Relaxed structures from a DFT study of the etch step (*As)2(*AsF)GaF → the surface without it + GaF(g) (GaF leaving; once the site has reacted with 1 F2) on bare GaAs(110)

They can include metastable forms, forms that only their symmetry keeps from distorting, and reference structures, such as a clean host or a free molecule. Many lattices were held, and may come from another functional. Learned potentials proposed many of the starting structures, and made any amorphous part.

A slab (30 As, 2 F and 30 Ga atoms), relaxed in r2SCAN+rVV10 with the first 24 atoms held:
62
Lattice="11.9803 0 0 0 11.2952 0 0 0 25" pbc="T T F"
As 1.997 1.584 6
As 5.99 1.583 6.001
As 9.984 1.584 6
As 1.997 7.231 6
As 5.99 7.231 6
As 9.984 7.231 6
Ga 0 0.397 6.671
Ga 3.993 0.396 6.671
Ga 7.987 0.396 6.671
Ga 0 6.044 6.671
Ga 3.993 6.044 6.671
Ga 7.987 6.044 6.671
Ga 1.996 2.787 8.159
Ga 5.99 2.787 8.159
Ga 9.984 2.787 8.159
As 0 4.211 8.239
As 3.993 4.21 8.239
As 7.987 4.21 8.239
Ga 1.997 8.434 8.158
Ga 5.99 8.434 8.159
Ga 9.984 8.434 8.158
As 0 9.858 8.238
As 3.993 9.858 8.238
As 7.987 9.858 8.238
Ga 8.004 0.001 10.226
As 1.994 1.44 10.24
As 5.984 1.403 10.191
As 9.992 1.436 10.241
Ga 0.003 5.637 10.245
Ga 3.986 5.651 10.242
Ga 7.992 5.651 10.241
As 1.991 7.087 10.237
As 5.991 7.089 10.246
As 9.993 7.082 10.235
Ga 0.006 11.29 10.245
Ga 3.97 11.287 10.241
Ga 5.978 2.841 12.165
As 0.015 4.205 12.245
As 7.992 4.215 12.244
As 7.992 9.839 12.206
As 3.995 9.908 12.24
Ga 2.002 2.749 12.343
Ga 9.99 2.794 12.313
As 3.972 4.223 12.252
Ga 2.022 8.444 12.311
Ga 5.955 8.441 12.332
Ga 10.005 8.426 12.314
As 0.01 9.871 12.254
Ga 8.172 0.326 13.803
Ga 0.011 0.403 13.847
Ga 0.011 6.058 13.803
Ga 3.995 6.076 13.82
Ga 7.967 6.06 13.811
As 5.945 1.29 14.084
Ga 3.727 0.017 14.234
As 1.955 1.635 14.53
As 10.016 1.632 14.523
As 9.981 7.231 14.474
As 1.994 7.262 14.484
As 5.99 7.264 14.499
F 6.127 2.494 15.379
F 3.94 10.201 15.613

A slab (30 As, 2 F and 30 Ga atoms), relaxed in r2SCAN+rVV10 with the first 24 atoms held:
62
Lattice="11.9803 0 0 0 11.2952 0 0 0 25" pbc="T T F"
As 1.997 1.584 6
As 5.99 1.583 6.001
As 9.984 1.584 6
As 1.997 7.231 6
As 5.99 7.231 6
As 9.984 7.231 6
Ga 0 0.397 6.671
Ga 3.993 0.396 6.671
Ga 7.987 0.396 6.671
Ga 0 6.044 6.671
Ga 3.993 6.044 6.671
Ga 7.987 6.044 6.671
Ga 1.996 2.787 8.159
Ga 5.99 2.787 8.159
Ga 9.984 2.787 8.159
As 0 4.211 8.239
As 3.993 4.21 8.239
As 7.987 4.21 8.239
Ga 1.997 8.434 8.158
Ga 5.99 8.434 8.159
Ga 9.984 8.434 8.158
As 0 9.858 8.238
As 3.993 9.858 8.238
As 7.987 9.858 8.238
Ga 3.966 0.009 10.225
Ga 11.951 0.018 10.199
As 1.985 1.421 10.16
As 5.982 1.434 10.243
As 9.966 1.448 10.242
As 2.035 7.017 10.186
As 10.004 7.023 10.216
Ga 7.98 11.293 10.247
Ga 0.045 5.573 10.278
Ga 4.05 5.623 10.269
Ga 7.982 5.649 10.271
As 5.976 7.177 10.33
Ga 1.938 8.454 12.139
As 11.908 9.801 12.07
Ga 9.937 8.396 12.244
Ga 2.189 2.515 12.336
Ga 6.111 2.784 12.316
As 0.169 4.05 12.265
As 4.05 4.174 12.294
As 8.108 4.214 12.275
As 7.989 9.921 12.292
Ga 10.112 2.707 12.384
Ga 5.87 8.654 12.449
As 3.728 10.133 12.354
Ga 11.956 5.936 13.734
Ga 4.049 6.072 13.812
Ga 7.961 6.065 13.825
Ga 8.368 0.462 13.865
As 2.697 0.619 13.94
Ga 0.278 11.175 14.027
As 1.928 7.232 14.311
As 10.043 7.223 14.438
As 10.42 1.484 14.535
As 6.297 1.588 14.478
As 5.981 7.309 14.533
F 7.067 3.034 15.246
Ga 0.424 9.132 15.544
F 0.39 8.464 17.179

A slab (30 As, 1 F and 29 Ga atoms), relaxed in r2SCAN+rVV10 with the first 24 atoms held:
60
Lattice="11.9803 0 0 0 11.2952 0 0 0 25" pbc="T T F"
As 1.997 1.584 6
As 5.99 1.583 6.001
As 9.984 1.584 6
As 1.997 7.231 6
As 5.99 7.231 6
As 9.984 7.231 6
Ga 0 0.397 6.671
Ga 3.993 0.396 6.671
Ga 7.987 0.396 6.671
Ga 0 6.044 6.671
Ga 3.993 6.044 6.671
Ga 7.987 6.044 6.671
Ga 1.996 2.787 8.159
Ga 5.99 2.787 8.159
Ga 9.984 2.787 8.159
As 0 4.211 8.239
As 3.993 4.21 8.239
As 7.987 4.21 8.239
Ga 1.997 8.434 8.158
Ga 5.99 8.434 8.159
Ga 9.984 8.434 8.158
As 0 9.858 8.238
As 3.993 9.858 8.238
As 7.987 9.858 8.238
As 1.971 1.406 10.147
As 5.977 1.407 10.218
As 9.974 1.437 10.238
As 10.003 7.037 10.224
As 2.036 7.057 10.217
Ga 3.956 11.294 10.226
Ga 7.981 11.287 10.242
Ga 11.944 11.277 10.219
Ga 0.055 5.6 10.272
Ga 4.042 5.634 10.266
Ga 7.969 5.669 10.255
As 5.966 7.191 10.328
As 11.898 9.746 12.134
As 8.07 4.202 12.228
Ga 2.182 2.589 12.263
Ga 6.111 2.741 12.277
Ga 10.107 2.797 12.31
As 0.172 4.121 12.273
As 4.081 4.153 12.263
Ga 1.966 8.43 12.253
Ga 9.891 8.363 12.296
As 7.978 9.92 12.288
As 3.73 10.153 12.372
Ga 5.868 8.633 12.487
Ga 0.284 0.249 13.66
Ga 8.377 0.475 13.823
Ga 0.021 6.014 13.784
Ga 3.981 6.035 13.789
Ga 7.965 6.021 13.804
As 2.682 0.687 13.905
As 6.29 1.551 14.446
As 1.993 7.247 14.436
As 10.401 1.591 14.475
As 5.962 7.226 14.506
As 9.986 7.186 14.464
F 7.015 3.01 15.234
